| Crystal | Case | Functional | Remark | Result |
|---|---|---|---|---|
| V_O+H complex in a-GaZnO with Ga:Zn = 1:5 | mean over sites | r²SCAN | a learned potential made the glass; not checked against measurements | reaction energy (eV/H) for vacancy filling from gaseous H<sub>2</sub>, empty q = 0, filled q = +1, Fermi level pinned at the CBM, negative = favorable -0.51 eV; reaction energy (eV/H) for vacancy filling from gaseous H<sub>2</sub>, empty q = +2, filled q = +1, Fermi level pinned at the CBM, negative = favorable -0.86 eV |
| the first transition state in the aqueous cleavage of the Si-N bond of Si(NHSiH3)3-NH2 (a cluster model of silicon nitride) by HF | 3 further explicit waters, etchant at 1 mol/L, associative path; at this point: Si-F forms | B3LYP-D4/C-PCM | - | silicon–nitrogen separation along the bond to the leaving group 1.852 Å; imag. freq. (abs. value) 96 cm-1; interatomic distance r(Si-F) for the developing bond 2.316 Å; entering group–reaction centre–leaving group angle 77 deg |